With r2SCAN+rVV10 shifted to the HSE06 gap, we obtain for rhombohedral KAg2IrCl6 (R-3) a refractive index at long wavelengths of 1.87, an electronic permittivity of 3.48, a refractive index at 589 nm of 1.91, a birefringence at long wavelengths of 0.070, a birefringence at 589 nm of 0.081 and a Abbe number of 28. Calculations on trigonal ordered LaAgSn0.5Si0.5 (P3m1) with r²SCAN yield a permittivity at 633 nm (ε1) of -0.14 and a permittivity at 633 nm (ε2) of 19. With r²SCAN, we obtain for monoclinic LaAg3Ga3 (P2_1/m) a reflectance (450 nm) of 56 %, a reflectance (550 nm) of 59 %, a reflectance (633 nm) of 59 % and a reflectance (650 nm) of 59 %. Calculations on cubic Sr2MgTaO6 (Fm-3m) with r²SCAN yield a states at Fermi level with spin-orbit coupling of 0.34 per eV per atom. With r²SCAN, we obtain for orthorhombic ordered Mg0.5Zn0.5Ag (Imm2) a mean Bader charge (Mg) of 1.57 e, a mean Bader charge (Ag) of -0.73 e and a mean Bader charge (Zn) of -0.11 e. With r²SCAN, we obtain for monoclinic V2Ni6Ru (C2/m) a volume of 11.3 Å³ per atom. With r2SCAN+rVV10, we obtain for trigonal Ac6MnGe2S14 (P3) an other spins edge below the valence band top of 0.50 eV and an other spins edge above the conduction band bottom of 0.07 eV. Calculations on Pd12GeBi3 (P4/mmm) with r²SCAN yield a resistivity times mean free path along worst axis of 20.0 ×10⁻¹⁶ Ω m². Calculations on tetragonal Ca2CuFeO3S (P4/nmm) with r²SCAN yield a field gradient Vzz (S) of 1.51 ×10²¹ V/m², a field gradient's asymmetry (S) of 0.00, a quadrupole coupling size (S) of 2.54 MHz and a highest NQR line (S) of 1.27 MHz. Calculations on rhombohedral SrMgAgZn (R3m) with r²SCAN yield an elastic constant (C11) of 80.8 GPa, an elastic constant (C12) of 34.0 GPa, an elastic constant (C13) of 18.0 GPa, an elastic constant (C33) of 44.5 GPa, an elastic constant (C44) of 11.0 GPa and an elastic constant (C14) of 1.0 GPa. With r²SCAN, we obtain for rhombohedral Ag7Nb(SO4)6 (R-3) a shear modulus of 13.7 GPa, a Young's modulus of 37.6 GPa, a Poisson ratio of 0.37, a density of 4.56 g/cm³, a hydrostatic bulk modulus of 46.4 GPa and a universal anisotropy index of 1.0. Calculations on tetragonal Ca4YPt5 (P4/mmm) with r²SCAN yield an elastic constant (C11) of 124 GPa, an elastic constant (C12) of 68.6 GPa, an elastic constant (C13) of 59.3 GPa, an elastic constant (C33) of 117 GPa, an elastic constant (C44) of 37.3 GPa and an elastic constant (C66) of 39.6 GPa. With r²SCAN, we obtain for orthorhombic BaAg4Ga2 (Cmmm) a states at the Fermi level of 0.37 per eV per atom. Calculations on orthorhombic Pd3PtAs2 (Cmc2_1) with r²SCAN yield a states at the Fermi level of 0.31 per eV per atom. With r²SCAN, we obtain for Fr3PoF8 (I-42m) a states at the Fermi level per eV per atom of its element (Po 6p) of 0.00 and a states at the Fermi level per eV per atom of its element (F 2p) of 0.042. Calculations on the Mössbauer signal from 119Sn nuclei in rhombohedral Sn7TeBr12 (R-3) with r2SCAN+rVV10 yield a mean isomer shift against CaSnO3 or SnO2 of 4.06 mm/s.